DFT results

r2SCAN+rVV10 with HSE06 band edges gives AgInSe₂ (103)/AgInS₂ (103), fit 3 (remark: not checked against measurements) a valence-band offset (AgInSe₂ minus AgInS₂) of 0.36 eV and a conduction-band offset (AgInSe₂ minus AgInS₂) of -0.21 eV.